Crystal; Space group; Method; Remark; Lattice constant a [Å]; Lattice constant c [Å]
CrMoF6; R-3; HSE06; doubtful: a label or description may not fit the structure that was computed; 5.206; 13.72